crystal, symmetry, case, theory, result
Pt6TiSi6, P6/mmm, under 10 GPa, SCAN, density of states within about 0.4 eV of the Fermi level 0.460 states/eV per atom; spin polarisation near the Fermi level 7.64 %; largest spin moment on one atom 0.556 μB
HfTaN, Pmn21, Pmn21 order with 50% unlike pairs, PBEsol, density of states within about 0.4 eV of the Fermi level 0.313 states/eV per atom; energy relative to the Pm order with 50% unlike pairs -18.27 meV/atom